First-principles data

At the PBE+U level, MnSe (I-4m2) shows a net moment of 0.00 μB/atom.

At the SCAN level, an atomically thin sheet of Pt₂TiS₂Se₄ (uniaxial Δa/a0 = +2%, with a the shortest lattice vector) (remark: doubtful) shows an ionization energy of 5.95 eV.

At the WC level, AuCuBr2 (P3m1) shows an energy of formation of -0.04 eV/atom.

According to DFT-PBE, ZrSi3C4 (P3m1) has a calculated band gap of 0.54 eV.